Computed values

* CdLi2Se2SiTe2 (space group No. 5): DFT-HSE06 mean atomic volume 27.0 Å3/atom
* Al2Co3Ga2Ir (space group No. 47): PET-OMat-S (machine-learned potential) polycrystalline shear wave velocity 2.872 km/s, θ_D from the mean sound velocity 413.1 K
* CuGaV2 (space group No. 11), (010)-oriented surface, film thickness 7.8 Å: PET-MAD-S 1.6 (machine-learned potential) specific surface energy 2.07 J m-2
* NbW3Se7Te (space group P3m1), Ta substituting for W (site 1 of 3), 1 in 9: GFN1-xTB (tight binding) N(E) within ~0.4 eV of E_F 0.523 states/eV per atom
* L12 CrPt3, Sb dopant on a Cr site, 1-in-8 replacement: r2SCAN+rVV10 N(E) within ~0.4 eV of E_F 1.032 states/eV per atom, spin polarization near E_F 49.69 %, maximum spin magnetic moment on a single atom 3.235 μ_B
* CoY2Zn (space group No. 225), (110)-oriented surface, film thickness 4.8 Å: DFT-r2SCAN specific surface energy 1.03 J m-2
* BiBr6KNa2 (space group No. 146): N12 calculated widest DOS gap near the Fermi level E_F 3.663 eV, calculated HOMO-LUMO energy gap ΔE_HL 3.663 eV
* Ta3TiMo2Pt2 (space group I4mm): DFT-r2SCAN formation enthalpy -0.48 eV/atom
* Ta5Nb2MoC8 (space group C2/m), neutral B interstitial, 32-atom cell, from the pure elements: PET-OMat-S (machine-learned potential) E_form 2.90 eV
* Mg2O8V3 (space group No. 12), (100)-oriented surface, film thickness 4.9 Å: DFT-PBEsol N(E) within ~0.2 eV of E_F 0.529 states/eV per atom, spin polarization near E_F 90.56 %, maximum spin magnetic moment on a single atom 0.799 μ_B
* 2H-CdI2, two-dimensional (2D) nanosheet, 1-layer-thick film: LDA+SOC IP 6.09 eV
* Ca2I6Mn (space group No. 148), two-dimensional (2D) nanosheet, 1-layer-thick film: DFT-HSE06 IP 7.05 eV
* BaGePRh2, (100) slab, thickness ≈ 8 Å: HISS E_vac − E_F 3.93 eV
* InAl2As3 (space group Pmn21): r2SCAN+D3(BJ)-ATM mean atomic volume 24.3 Å3/atom
* CaCdPH (space group P63mc), neutral H vacancy, 32-atom cell: PBEsol+D3 (remark: doubtful: a missing or small moment may come from starting with too little spin, or none) total magnetic moment per cell 0.000 μ_B, maximum spin magnetic moment on a single atom 0.000 μ_B
* In8P4As3Sb (space group Cm), neutral In vacancy (site 6 of 8), 32-atom cell: DFT-HSE06 (remark: doubtful: the run may have ended in a false, metastable or unconverged electronic or spin state) calculated widest DOS gap near the Fermi level E_F 0.484 eV, calculated HOMO-LUMO energy gap ΔE_HL 0.000 eV